Relaxed structures from a DFT study of AlI3 adsorbed on Al/Ni-terminated NiAl(110) precovered with 3.2 CH2CHCH2 per nm²

They can include metastable forms and reference structures, such as a clean host or a free molecule. Learned potentials proposed many of the starting structures, and made any amorphous part.

A slab (Al33C9H15I3Ni32), relaxed in rev-vdW-DF2 with the first 32 atoms held:
92
Lattice="9.9787 0 0 -3.3262 9.408 0 0 0 25" pbc="T T F"
Ni 0 0 6
Al 2.495 0 6
Ni 4.989 0 6
Al 7.484 0 6
Al -0.832 2.352 6
Ni 1.663 2.352 6
Al 4.158 2.352 6
Ni 6.652 2.352 6
Ni -1.663 4.704 6
Al 0.832 4.704 6
Ni 3.326 4.704 6
Al 5.821 4.704 6
Al -2.495 7.056 6
Ni 0 7.056 6
Al 2.495 7.056 6
Ni 4.989 7.056 6
Al 0.832 1.176 8.037
Ni 3.326 1.176 8.037
Al 5.821 1.176 8.037
Ni 8.316 1.176 8.037
Ni 0 3.528 8.037
Al 2.495 3.528 8.037
Ni 4.989 3.528 8.037
Al 7.484 3.528 8.037
Al -0.832 5.88 8.037
Ni 1.663 5.88 8.037
Al 4.158 5.88 8.037
Ni 6.653 5.88 8.037
Ni -1.663 8.232 8.037
Al 0.832 8.232 8.037
Ni 3.326 8.232 8.037
Al 5.821 8.232 8.037
Al 4.123 2.311 10.029
Ni 6.647 2.382 10.04
Ni 0.013 7.038 10.049
Al 7.476 7.061 10.019
Al -0.851 9.406 10.04
Ni 6.591 9.403 10.04
Al 7.453 0.005 10.082
Ni 1.63 2.331 10.052
Al -0.848 2.399 10.068
Ni -1.648 4.724 10.141
Al 0.843 4.704 10.065
Ni 3.39 4.707 10.077
Al 5.85 4.738 10.07
Al 2.524 7.069 10.082
Ni 4.978 7.074 10.133
Ni 1.651 9.393 10.073
Ni 4.964 3.453 11.94
Al 0.745 1.144 12.013
Al 5.795 1.206 12.029
Ni 8.268 1.255 12.007
Al 2.464 3.519 11.983
Ni 1.71 5.897 12.012
Ni -1.729 8.207 11.965
Al 7.399 3.601 12.132
Al 4.224 5.811 12.148
Al -0.795 5.913 12.147
Ni 6.722 6.025 12.097
Al 0.759 8.254 12.053
Ni 3.115 1.139 12.158
Ni 0.075 3.577 12.174
Ni 3.258 8.336 12.212
Al 5.762 8.292 12.155
C 4.973 2.525 13.787
C 8.064 2.532 13.858
C 2.966 6 13.88
H 8.41 1.476 13.978
C 3.549 2.228 13.96
H 1.856 5.98 13.999
C -0.848 3.496 14.113
C 3.528 7.325 14.141
C 3.07 0.922 14.19
H 5.579 1.68 14.175
C 0.521 3.202 14.177
C 2.795 8.52 14.227
H 2.916 3.073 14.26
H 5.316 3.422 14.327
Al 7.239 6.793 14.345
H 0.807 2.175 14.414
H 3.776 0.175 14.547
H 7.204 2.691 14.522
H -1.166 4.463 14.511
H 3.415 5.212 14.505
H 4.549 7.344 14.528
H 1.737 8.423 14.479
H 2.07 0.761 14.593
H 1.143 3.972 14.642
H 3.308 9.362 14.701
I -0.336 6.833 15.508
I 6.389 9.049 15.527
I 6.113 5.18 16.101

A slab (Al33C9H15I3Ni32), relaxed in rev-vdW-DF2 with the first 32 atoms held:
92
Lattice="9.9787 0 0 -3.3262 9.408 0 0 0 25" pbc="T T F"
Ni 0 0 6
Al 2.495 0 6
Ni 4.989 0 6
Al 7.484 0 6
Al -0.832 2.352 6
Ni 1.663 2.352 6
Al 4.158 2.352 6
Ni 6.652 2.352 6
Ni -1.663 4.704 6
Al 0.832 4.704 6
Ni 3.326 4.704 6
Al 5.821 4.704 6
Al -2.495 7.056 6
Ni 0 7.056 6
Al 2.495 7.056 6
Ni 4.989 7.056 6
Al 0.832 1.176 8.037
Ni 3.326 1.176 8.037
Al 5.821 1.176 8.037
Ni 8.316 1.176 8.037
Ni 0 3.528 8.037
Al 2.495 3.528 8.037
Ni 4.989 3.528 8.037
Al 7.484 3.528 8.037
Al -0.832 5.88 8.037
Ni 1.663 5.88 8.037
Al 4.158 5.88 8.037
Ni 6.653 5.88 8.037
Ni -1.663 8.232 8.037
Al 0.832 8.232 8.037
Ni 3.326 8.232 8.037
Al 5.821 8.232 8.037
Al 7.502 0.071 10.002
Al 4.183 2.384 10.029
Al -2.501 7.07 10.036
Ni 4.964 7.073 9.986
Ni 1.638 9.386 10.04
Ni 0.014 0.014 10.114
Ni 1.666 2.314 10.072
Ni 6.653 2.405 10.116
Al 9.143 2.358 10.095
Al 0.813 4.695 10.1
Ni 3.3 4.68 10.09
Al 5.806 4.734 10.061
Ni 8.299 4.713 10.06
Al 2.426 7.007 10.061
Al -0.836 9.392 10.07
Ni -0.023 7.072 10.18
Ni 3.32 8.301 11.79
Ni 3.396 1.244 11.954
Al 5.806 1.15 12.024
Al 4.106 5.943 12.024
Ni 6.632 5.997 12.037
Al 5.687 8.235 12.014
Ni 8.265 1.208 12.146
Al 2.427 3.488 12.065
Al 7.461 3.611 12.12
Ni 4.979 3.673 12.12
Al -0.813 5.805 12.095
Ni -1.727 8.215 12.084
Al 0.858 1.156 12.151
Ni -0.05 3.453 12.173
Ni 1.708 5.771 12.235
Al 0.815 8.261 12.218
C 4.332 1.45 13.776
C 4.191 2.897 13.94
C 6.481 6.996 13.875
C -2.173 7.597 14.02
C -1.996 9.008 13.994
H 5.337 1.128 14.131
C 5.293 3.748 14.148
C 2.755 5.917 14.097
C 1.451 6.455 14.234
H 5.681 7.677 14.238
C 1.208 7.899 14.215
H 0.437 0.174 14.287
H 3.196 3.217 14.281
H 3.567 6.641 14.277
H 3.631 0.879 14.393
H 6.383 6.047 14.413
Al -0.404 3.086 14.479
H 6.226 3.302 14.502
H -1.399 6.968 14.473
H 2.104 8.462 14.516
H -1.099 9.405 14.456
H 5.103 4.734 14.572
H 2.924 4.955 14.58
H 0.69 5.812 14.689
I 7.927 0.879 14.905
H 0.364 8.19 14.854
I 8.307 4.694 16.115
I 1.472 2.47 16.201

A slab (Al33C9H15I3Ni32), relaxed in rev-vdW-DF2 with the first 32 atoms held:
92
Lattice="9.9787 0 0 -3.3262 9.408 0 0 0 25" pbc="T T F"
Ni 0 0 6
Al 2.495 0 6
Ni 4.989 0 6
Al 7.484 0 6
Al -0.832 2.352 6
Ni 1.663 2.352 6
Al 4.158 2.352 6
Ni 6.652 2.352 6
Ni -1.663 4.704 6
Al 0.832 4.704 6
Ni 3.326 4.704 6
Al 5.821 4.704 6
Al -2.495 7.056 6
Ni 0 7.056 6
Al 2.495 7.056 6
Ni 4.989 7.056 6
Al 0.832 1.176 8.037
Ni 3.326 1.176 8.037
Al 5.821 1.176 8.037
Ni 8.316 1.176 8.037
Ni 0 3.528 8.037
Al 2.495 3.528 8.037
Ni 4.989 3.528 8.037
Al 7.484 3.528 8.037
Al -0.832 5.88 8.037
Ni 1.663 5.88 8.037
Al 4.158 5.88 8.037
Ni 6.653 5.88 8.037
Ni -1.663 8.232 8.037
Al 0.832 8.232 8.037
Ni 3.326 8.232 8.037
Al 5.821 8.232 8.037
Ni 1.683 2.339 10.026
Al 4.165 2.322 10.048
Al -0.792 2.374 9.995
Ni 6.663 2.376 10.013
Ni -1.646 4.719 10.031
Al 4.183 9.4 10.002
Al 0.856 4.714 10.077
Ni 3.349 4.69 10.141
Al 5.809 4.691 10.062
Al -2.491 7.047 10.088
Al 2.509 7.027 10.105
Ni 5.009 7.057 10.117
Ni 1.669 9.349 10.058
Al -0.835 9.367 10.072
Ni 6.664 9.37 10.092
Ni 0.011 7.062 10.168
Ni 8.369 1.252 11.862
Ni 3.324 1.111 12.002
Al 5.869 1.182 11.965
Al 7.556 3.513 12.026
Ni 6.63 5.831 12.022
Ni 3.418 8.332 12.003
Al 0.827 1.211 12.059
Al 2.499 3.447 12.082
Ni 5.02 3.379 12.11
Ni 0.027 3.516 12.072
Al -0.865 5.834 12.112
Al 4.156 5.894 12.119
Al 0.93 8.229 12.139
Ni 1.654 5.821 12.161
Ni -1.738 8.184 12.174
Al 5.834 8.283 12.22
H 3.431 8.454 13.811
C 5.299 5.394 13.858
C 4.558 8.607 13.923
C 0.222 9.235 13.881
H 3.188 0.884 13.972
C 5.685 2.898 14.033
H 6.415 5.468 13.957
C 4.822 4.021 14.056
C -0.865 8.276 14.122
C -2.235 8.603 14.157
H 7.819 1.382 14.28
H 6.737 3.091 14.289
Al 0.399 3.956 14.347
H 0.801 0.224 14.405
H 5.308 1.972 14.486
H 3.83 3.9 14.505
H -0.578 7.301 14.53
H 4.85 7.74 14.532
H 1.089 9.116 14.55
H 4.859 6.091 14.583
H 7.092 7.853 14.616
C 8.061 0.423 14.752
I 1.954 6.176 14.829
I -1.557 4.726 15.905
C 8.49 0.429 16.02
I 1.79 2.442 15.957
H 5.437 8.913 16.538
H 8.592 1.361 16.578

A slab (Al33C9H15I3Ni32), relaxed in rev-vdW-DF2 with the first 32 atoms held:
92
Lattice="9.9787 0 0 -3.3262 9.408 0 0 0 25" pbc="T T F"
Ni 0 0 6
Al 2.495 0 6
Ni 4.989 0 6
Al 7.484 0 6
Al -0.832 2.352 6
Ni 1.663 2.352 6
Al 4.158 2.352 6
Ni 6.652 2.352 6
Ni -1.663 4.704 6
Al 0.832 4.704 6
Ni 3.326 4.704 6
Al 5.821 4.704 6
Al -2.495 7.056 6
Ni 0 7.056 6
Al 2.495 7.056 6
Ni 4.989 7.056 6
Al 0.832 1.176 8.037
Ni 3.326 1.176 8.037
Al 5.821 1.176 8.037
Ni 8.316 1.176 8.037
Ni 0 3.528 8.037
Al 2.495 3.528 8.037
Ni 4.989 3.528 8.037
Al 7.484 3.528 8.037
Al -0.832 5.88 8.037
Ni 1.663 5.88 8.037
Al 4.158 5.88 8.037
Ni 6.653 5.88 8.037
Ni -1.663 8.232 8.037
Al 0.832 8.232 8.037
Ni 3.326 8.232 8.037
Al 5.821 8.232 8.037
Ni 4.989 0.004 9.986
Ni 1.68 2.351 10.046
Al 2.472 7.008 10.016
Al -0.848 9.391 10.024
Al 7.537 0.047 10.051
Al 4.165 2.337 10.063
Al -0.819 2.36 10.081
Ni 6.663 2.373 10.07
Ni -1.656 4.723 10.055
Al 0.843 4.715 10.07
Ni 3.338 4.676 10.137
Al 5.794 4.68 10.055
Ni -0.023 7.056 10.123
Ni 4.992 7.066 10.071
Al 7.463 7.051 10.076
Ni 6.653 9.393 10.181
Ni 3.313 8.223 11.819
Ni 3.289 1.067 12.005
Al 5.871 1.141 12.033
Ni 6.591 5.783 12.002
Al 0.947 8.267 12.03
Al 0.81 1.261 12.077
Ni 4.987 3.374 12.14
Al 2.49 3.466 12.096
Al 7.548 3.537 12.058
Ni 0.047 3.63 12.114
Al -0.881 5.899 12.126
Ni 1.662 5.887 12.125
Al 4.132 5.926 12.077
Ni -1.649 8.241 12.069
Ni 8.324 1.251 12.188
Al 5.811 8.201 12.199
C 3.43 0.018 13.832
C 5.228 5.514 13.832
C 4.616 4.199 14.045
H 6.329 5.469 14.006
C -1.404 7.396 13.96
C -1.213 8.806 14.012
C 5.401 3.048 14.149
C 8.879 0.526 14.209
C 7.741 1.332 14.198
H -0.514 6.808 14.231
C 5.479 8.482 14.207
H 0.928 8.798 14.227
H 3.5 0.998 14.324
H 6.433 3.233 14.432
Al 0.424 4.081 14.405
H 3.585 4.174 14.411
H -2.304 6.993 14.416
H 1.36 0.013 14.507
H 6.796 0.854 14.482
H -0.166 1.016 14.507
H 4.81 6.296 14.471
H 4.457 8.154 14.45
H 4.958 2.158 14.601
H 7.879 2.34 14.585
I 1.943 6.342 14.903
H 6.204 7.997 14.871
I 1.814 2.523 15.997
I -1.535 4.583 16.092

A slab (Al33C9H15I3Ni32), relaxed in rev-vdW-DF2 with the first 32 atoms held:
92
Lattice="9.9787 0 0 -3.3262 9.408 0 0 0 25" pbc="T T F"
Ni 0 0 6
Al 2.495 0 6
Ni 4.989 0 6
Al 7.484 0 6
Al -0.832 2.352 6
Ni 1.663 2.352 6
Al 4.158 2.352 6
Ni 6.652 2.352 6
Ni -1.663 4.704 6
Al 0.832 4.704 6
Ni 3.326 4.704 6
Al 5.821 4.704 6
Al -2.495 7.056 6
Ni 0 7.056 6
Al 2.495 7.056 6
Ni 4.989 7.056 6
Al 0.832 1.176 8.037
Ni 3.326 1.176 8.037
Al 5.821 1.176 8.037
Ni 8.316 1.176 8.037
Ni 0 3.528 8.037
Al 2.495 3.528 8.037
Ni 4.989 3.528 8.037
Al 7.484 3.528 8.037
Al -0.832 5.88 8.037
Ni 1.663 5.88 8.037
Al 4.158 5.88 8.037
Ni 6.653 5.88 8.037
Ni -1.663 8.232 8.037
Al 0.832 8.232 8.037
Ni 3.326 8.232 8.037
Al 5.821 8.232 8.037
Ni 1.662 2.347 9.985
Al 4.172 2.367 10.024
Al 0.853 4.751 10.016
Ni 1.645 9.407 10.046
Al 2.486 0.014 10.062
Al 9.093 2.303 10.052
Ni 3.347 4.703 10.123
Al 5.84 4.707 10.076
Ni 8.312 4.692 10.071
Al 2.482 7.044 10.07
Ni 4.981 7.035 10.055
Al -2.47 7.078 10.055
Ni -0.013 7.082 10.137
Al 4.144 9.398 10.081
Ni 6.641 9.385 10.07
Ni 6.65 2.365 10.18
Ni 0.011 3.534 11.819
Al 0.78 1.208 12.033
Ni 3.36 1.281 12.005
Al 2.377 3.491 12.028
Ni 6.71 5.97 12.001
Al 5.84 1.089 12.075
Ni 4.971 3.514 12.069
Al -0.807 5.831 12.076
Ni 1.663 5.872 12.126
Al 4.206 5.857 12.127
Ni 3.278 8.127 12.114
Al 5.756 8.219 12.058
Al 0.834 8.292 12.098
Ni -1.663 8.38 12.137
Ni 8.306 1.097 12.189
Al 7.491 3.556 12.198
C 3.21 2.319 13.832
C -1.909 6.231 13.829
C 4.529 2.936 14.011
C 4.722 4.346 13.964
H 6.967 6.274 13.997
C -1.3 7.547 14.043
C -2.089 8.697 14.143
C 8.883 1.011 14.201
C 7.745 1.816 14.206
H 2.389 2.952 14.226
C 7.817 3.268 14.205
H 3.832 4.933 14.233
H 3.136 1.341 14.328
H 5.621 4.749 14.42
H -0.272 7.576 14.413
Al 2.896 7.667 14.403
H 6.858 8.507 14.424
H 6.811 1.325 14.503
H -0.152 1.489 14.486
H 5.28 2.319 14.505
H -1.14 3.596 14.45
H -1.495 5.451 14.473
H 8.745 0.004 14.588
H 1.676 0.179 14.599
H 7.093 3.753 14.87
I 1.376 5.407 14.903
I 1.504 9.222 15.997
I 4.855 7.163 16.09

A slab (Al33C9H15I3Ni32), relaxed in rev-vdW-DF2 with the first 32 atoms held:
92
Lattice="9.9787 0 0 -3.3262 9.408 0 0 0 25" pbc="T T F"
Ni 0 0 6
Al 2.495 0 6
Ni 4.989 0 6
Al 7.484 0 6
Al -0.832 2.352 6
Ni 1.663 2.352 6
Al 4.158 2.352 6
Ni 6.652 2.352 6
Ni -1.663 4.704 6
Al 0.832 4.704 6
Ni 3.326 4.704 6
Al 5.821 4.704 6
Al -2.495 7.056 6
Ni 0 7.056 6
Al 2.495 7.056 6
Ni 4.989 7.056 6
Al 0.832 1.176 8.037
Ni 3.326 1.176 8.037
Al 5.821 1.176 8.037
Ni 8.316 1.176 8.037
Ni 0 3.528 8.037
Al 2.495 3.528 8.037
Ni 4.989 3.528 8.037
Al 7.484 3.528 8.037
Al -0.832 5.88 8.037
Ni 1.663 5.88 8.037
Al 4.158 5.88 8.037
Ni 6.653 5.88 8.037
Ni -1.663 8.232 8.037
Al 0.832 8.232 8.037
Ni 3.326 8.232 8.037
Al 5.821 8.232 8.037
Ni 4.961 0.02 10.004
Ni 1.68 2.347 10.05
Ni 6.65 2.355 10.046
Ni 3.345 4.721 10.044
Al 5.783 4.684 10.042
Al 2.476 7.076 10.008
Ni 4.97 7.069 10.014
Ni 6.65 9.399 10.047
Al 7.5 0.033 10.072
Al 9.124 2.344 10.082
Al 4.153 2.374 10.085
Al 0.808 4.71 10.055
Ni 8.303 4.731 10.085
Al -2.493 7.084 10.104
Ni -0.049 7.051 10.131
Al -0.839 9.401 10.101
Ni 6.548 5.849 11.909
Ni 1.678 5.953 11.931
Ni 3.276 8.238 11.943
Al 5.799 1.141 12
Al 0.823 1.185 12.005
Ni 0.021 3.501 12.018
Al 2.454 3.629 12.033
Al 7.414 3.557 12.042
Ni 3.325 1.24 12.124
Al 4.115 5.958 12.141
Al 5.751 8.245 12.095
Al 0.821 8.278 12.094
Ni 4.947 3.575 12.219
Al -0.835 5.845 12.223
Ni -1.772 8.306 12.213
Ni 8.229 1.234 12.26
H 0.198 3.816 14.031
C 3.617 1.418 14.132
C 3.808 2.859 14.114
C 8.53 2.367 14.22
C -1.082 6.198 14.24
C -1.188 7.654 14.224
C -2.409 8.356 14.219
C 8.099 1.031 14.331
H 2.913 3.476 14.321
C 5.054 3.522 14.274
H 0.702 2.094 14.421
H 7.758 3.141 14.358
H 4.477 0.867 14.543
C -0.093 2.85 14.515
H 6.675 7.78 14.492
H -0.286 8.217 14.495
H 7.063 0.839 14.621
H 2.697 1.099 14.636
H -1.987 5.699 14.615
H -2.41 9.368 14.629
H 8.796 0.291 14.726
H 5.872 2.921 14.682
H 5.03 4.537 14.678
H -0.186 5.849 14.77
Al 0.111 3.329 16.528
I 1.957 5.129 16.555
I 7.84 4.148 17.391
I 0.881 1.139 17.57

A slab (Al32C9H15Ni32), relaxed in rev-vdW-DF2 with the first 32 atoms held:
88
Lattice="9.9787 0 0 -3.3262 9.408 0 0 0 25" pbc="T T F"
Ni 0 0 6
Al 2.495 0 6
Ni 4.989 0 6
Al 7.484 0 6
Al -0.832 2.352 6
Ni 1.663 2.352 6
Al 4.158 2.352 6
Ni 6.652 2.352 6
Ni -1.663 4.704 6
Al 0.832 4.704 6
Ni 3.326 4.704 6
Al 5.821 4.704 6
Al -2.495 7.056 6
Ni 0 7.056 6
Al 2.495 7.056 6
Ni 4.989 7.056 6
Al 0.832 1.176 8.037
Ni 3.326 1.176 8.037
Al 5.821 1.176 8.037
Ni 8.316 1.176 8.037
Ni 0 3.528 8.037
Al 2.495 3.528 8.037
Ni 4.989 3.528 8.037
Al 7.484 3.528 8.037
Al -0.832 5.88 8.037
Ni 1.663 5.88 8.037
Al 4.158 5.88 8.037
Ni 6.653 5.88 8.037
Ni -1.663 8.232 8.037
Al 0.832 8.232 8.037
Ni 3.326 8.232 8.037
Al 5.821 8.232 8.037
Al 7.491 0.04 9.974
Ni 1.688 2.3 10.04
Al -0.827 2.364 10.02
Ni 6.643 2.399 10.038
Ni 8.274 4.716 10.037
Ni 4.984 7.053 9.995
Ni 0.028 0.009 10.06
Al 4.183 2.379 10.06
Al 0.826 4.712 10.071
Ni 3.317 4.696 10.095
Al 5.801 4.716 10.109
Al 2.445 7.025 10.084
Al -2.499 7.066 10.081
Al -0.838 9.386 10.13
Ni 1.64 9.39 10.059
Ni -0.01 7.092 10.174
Ni 3.354 8.326 11.843
Ni 8.298 1.227 11.95
Ni 3.417 1.25 12.03
Al 5.867 1.169 12.034
Ni -0.053 3.462 11.99
Al 2.405 3.487 12.026
Al -0.811 5.796 12.043
Al 5.699 8.294 12.005
Al 7.474 3.538 12.125
Al 4.136 5.958 12.052
Ni 6.638 5.952 12.131
Al 0.811 1.172 12.15
Ni 4.937 3.639 12.218
Ni 1.717 5.777 12.229
Ni -1.819 8.207 12.2
Al 0.809 8.282 12.235
C 4.223 1.371 13.91
C 4.112 2.815 14.087
C 2.662 5.841 14.123
C 6.737 6.465 14.114
H 5.224 1.014 14.227
C 1.364 6.397 14.223
C -2.105 7.38 14.155
C 1.167 7.851 14.225
C -2.228 8.794 14.179
C 5.208 3.672 14.273
H 3.484 6.542 14.336
H 3.107 3.163 14.354
H -3.216 9.204 14.423
H 3.487 0.797 14.482
H -1.154 6.942 14.467
H 5.812 6.908 14.514
H 2.091 8.372 14.517
H 6.166 3.231 14.573
H 2.811 4.859 14.563
H 6.947 5.508 14.601
H 0.576 5.746 14.618
H -1.409 9.371 14.612
H 5.03 4.67 14.668
H 0.344 8.183 14.871
